DFT results

## Ag<sub>3</sub>IrY<sub>4</sub> (P4/mmm)
PET-OMat-S (machine-learned potential) results
lowest optical phonon at the zone centre (negative if imaginary): 46.10 cm⁻¹

## AuNiSb (F-43m)
PBEsol results
lowest optical phonon at the zone centre (negative if imaginary): 117.0 cm⁻¹

## AlGa<sub>2</sub>Rh<sub>4</sub>Y (R-3m)
PBEsol results
lowest optical phonon at the zone centre (negative if imaginary): 115.6 cm⁻¹

## VGaO<sub>4</sub> (C2/m)
PET-MAD-S 1.6+D3(BJ) (machine-learned potential) results
lowest optical phonon at the zone centre (negative if imaginary): 87.71 cm⁻¹

## WScN<sub>3</sub> (P2<sub>1</sub>/m)
PBEsol results
lowest optical phonon at the zone centre (negative if imaginary): 83.10 cm⁻¹
mean electronic relative permittivity: 8.481
long-wavelength refractive index (mean over directions): 2.912

## InPtMg<sub>2</sub>Sr (I4mm)
PET-OMAD-S (machine-learned potential) results
lowest optical phonon at the zone centre (negative if imaginary): 68.66 cm⁻¹

## Hf2SiAsTe2 (P-4m2)
LDA results
lowest optical phonon at the zone centre (negative if imaginary): 63.33 cm⁻¹

## BiZr<sub>8</sub> (I4/mmm)
SevenNet-l3i5 (machine-learned potential) results
lowest optical phonon at the zone centre (negative if imaginary): 51.00 cm⁻¹

## TiPt2Ga (P63/mmc)
PBEsol results
lowest optical phonon at the zone centre (negative if imaginary): 47.13 cm⁻¹

## Al<sub>4</sub>Cu<sub>2</sub>Ni<sub>3</sub>Pt (P3m1)
EAM (force field) results
lowest optical phonon at the zone centre (negative if imaginary): 36.00 cm⁻¹

## Cd<sub>2</sub>Mg<sub>2</sub>S<sub>3</sub>Te (R3m)
PBEsol results
lowest optical phonon at the zone centre (negative if imaginary): 30.55 cm⁻¹

## RbNaHg2Br6 (R-3)
PET-OMat-S (machine-learned potential) results
lowest optical phonon at the zone centre (negative if imaginary): 26.78 cm⁻¹

## Pt2NiCu3 (I41/amd)
PBEsol results
lowest optical phonon at the zone centre (negative if imaginary): 68.48 cm⁻¹

## RhFeTi<sub>4</sub> (P4/mmm)
PBEsol results
lowest optical phonon at the zone centre (negative if imaginary): 108.6 cm⁻¹

## CrTiHf<sub>2</sub>C<sub>4</sub> (C2/m)
PBEsol results
lowest optical phonon at the zone centre (negative if imaginary): 152.4 cm⁻¹

## ZrHf<sub>2</sub>S<sub>3</sub>Se<sub>3</sub> (P31m)
rVV10 results
lowest optical phonon at the zone centre (negative if imaginary): 53.42 cm⁻¹

## TiSbSe4 (C2/m)
rVV10 results
lowest optical phonon at the zone centre (negative if imaginary): -38.39 cm⁻¹

## AlCrSe<sub>3</sub> (P2<sub>1</sub>/m)
rVV10 results
lowest optical phonon at the zone centre (negative if imaginary): 38.54 cm⁻¹

## Y2GaTe (R-3m)
PBEsol results
lowest optical phonon at the zone centre (negative if imaginary): 122.2 cm⁻¹

## Al<sub>4</sub>Ni<sub>2</sub>NbTa (Cm)
PBEsol results
lowest optical phonon at the zone centre (negative if imaginary): 69.91 cm⁻¹

## In<sub>4</sub>Se<sub>3</sub>S (Pm)
rVV10 results
lowest optical phonon at the zone centre (negative if imaginary): 35.25 cm⁻¹

## ZnAuSrSi<sub>2</sub> (I-4m2)
PBEsol results
lowest optical phonon at the zone centre (negative if imaginary): 61.66 cm⁻¹

## RuCr<sub>3</sub> (P4/mmm)
PBEsol results
lowest optical phonon at the zone centre (negative if imaginary): 159.8 cm⁻¹

## CaScSb (I4/mmm)
SevenNet-0 (machine-learned potential) results
lowest optical phonon at the zone centre (negative if imaginary): 69.72 cm⁻¹

## Pd<sub>4</sub>Ge (Cmmm)
PBEsol results
lowest optical phonon at the zone centre (negative if imaginary): 105.9 cm⁻¹

## CoAuAgSn2 (P3m1)
SevenNet-0 (machine-learned potential) results
remark: doubtful: it relaxed to a cell whose proportions differ from the given one's by over 8%
lowest optical phonon at the zone centre (negative if imaginary): 48.83 cm⁻¹

## ZnV<sub>4</sub>GeC<sub>2</sub> (P-6m2)
PBEsol results
lowest optical phonon at the zone centre (negative if imaginary): 100.8 cm⁻¹

## Ti2WMoC4 (No. 160)
PET-OMat-S (machine-learned potential) results
lowest optical phonon at the zone centre (negative if imaginary): 49.43 cm⁻¹

## Cd<sub>3</sub>MgSTe<sub>3</sub> (R3m)
PBEsol results
lowest optical phonon at the zone centre (negative if imaginary): 22.44 cm⁻¹

## SnInAu<sub>2</sub> (R3m)
PET-OMat-S (machine-learned potential) results
lowest optical phonon at the zone centre (negative if imaginary): 58.59 cm⁻¹

## CoMg<sub>4</sub> (C2/c)
MACE-MPA-0 (machine-learned potential) results
lowest optical phonon at the zone centre (negative if imaginary): -37.36 cm⁻¹

## Zn5Se2Te3 (Imm2)
Stillinger-Weber (force field) results
lowest optical phonon at the zone centre (negative if imaginary): 55.76 cm⁻¹